Computed values

## BaSrCl4 (space group P4/mmm)
LDA results
remark: doubtful: it includes the strain energy of another functional's geometry
energy of mixing from SrCl2 and BaCl2 in the Fm-3m structure: 8.299 meV/atom